Computed values

We ran r²SCAN+rVV10 on Cs6SiS4 in P63mc and found that its shear modulus is 8 GPa and its Young's modulus E is 19 GPa. We ran DFT-r2SCAN on the (103) surface of ScCu2 in I4/mmm and found that its surface energy per unit area is 1.78 J m⁻². When Cu4Al7 in I4/mmm is calculated with DFT-r2SCAN, the formation energy from the elements is -0.10 eV atom⁻¹. We ran DFT-PBEsol on Y4Ga2O in P21/m and found that its incompressibility is 62 GPa. We ran DFT-r2SCAN on Ca2PdZn2 in Immm and found that its formation energy from the elements is -0.48 eV atom⁻¹. We ran DFT-r2SCAN on Tl2VF5 in P4/mmm and found that its mass density is 6.07 g/cc and its decomposition energy ΔEd (compound minus competing phases) is 21 meV per atom. When Y4SbSe3 in R-3m (spin-orbit: if heavy) is calculated with the bands' velocities (r²SCAN, with PBEsol's spin-orbit correction), the r²SCAN intraband plasma frequency with spin-orbit coupling correction, if any is 4.51 eV. When Ba3Al2Sb4 in Pnma is calculated with HSEsol, the theoretical minimum direct band gap is 1.13 eV, the theoretical band gap with SOC is 0.82 eV, the mass density is 5.20 g/cc and the decomposition energy ΔEd (compound minus competing phases) is 2 meV per atom. In the lab, WSi2 (I4/mmm) shows a plasma energy of 1.7 eV (in the basal plane, optical). We ran DFT-r2SCAN on C11b WSi2 and found that its r2SCAN electron-phonon resistivity at room temperature in the lowest-resistivity direction is 8.56 uOhm cm, its ratio of the largest to the smallest principal resistivity calculated with r2SCAN is 1.49, its phonon-limited resistivity at 77 K from the Ziman formula (r2SCAN) is 0.99 uOhm cm, its temperature coefficient of the phonon-limited resistivity at room temperature in r2SCAN is 0.420 % per K, its Drude relaxation time at room temperature (r2SCAN) is 60.2 fs and its unscreened plasma frequency ωp from the r²SCAN functional is 2.72 eV. When the (101) surface of ZrCoGe in Pnma is calculated with DFT-r2SCAN, the WF is 3.54 eV. We ran r²SCAN+rVV10, for the best-conducting or the mean polarisation on G-phase Sc6Ni16Ge7 (remark: above a zero of ε1 at 2.96 eV that is too damped to count) and found that its lowest plasmon excitation energy (polarization-averaged or polarized along the best-conducting direction) is 17.12 eV. We ran DFT-r2SCAN on Sc6MoO12 in R-3 and found that its r2SCAN Boltzmann-transport lattice thermal conductivity κl along the best-conducting direction at room temperature is 6.05 W/mK. We ran r²SCAN+rVV10 on the (10-11) surface of EuGe2-type CaSi2 in P-3m1 and found that its surface energy per unit area is 0.92 J m⁻². When MgS in F-43m (temperature: 300) is calculated with DFT-HSE06, the κph at room temperature along the most thermally conductive direction, from the BTE at the HSE06 level is 42.28 W/mK, the isotopically pure mean κL at room temperature (HSE06, BTE) is 44.83 W/mK, the relative contribution of four-phonon processes to the scattering of heat-carrying modes at room temperature, from the Boltzmann transport equation with HSE06 is 11.9 %, the thermal-conductivity-weighted median phonon mean free path at room temperature from HSE06 BTE calculations is 65.3 nm, the κL along a at room temperature (HSE06, BTE) is 42.28 W/mK and the κL along b at room temperature (BTE, HSE06) is 42.28 W/mK. Measurements on Mo (Im-3m) find a resistivity of 5.2 μΩ cm (bulk). When Mo in Im-3m (spin-orbit: if heavy) is calculated with phonons alone in r²SCAN, at 300 K, the ρph(300 K) is 5.47 uOhm cm and the electronic mean free path ℓ at room temperature is 13.1 nm. When wurtzite-stannite Cu2ZnGeS4 in Pmn21 is calculated with DFT-r2SCAN, the hydrostatic piezoelectric coefficient dh is 0.3 pC/N, the minimum principal strain per unit electric field along the polar axis is -1.2 pC/N, the highest piezoelectric charge constant in shear is 2.2 pC/N and the maximum thickness-shear mode (TSM) coupling k² is 0.3 %.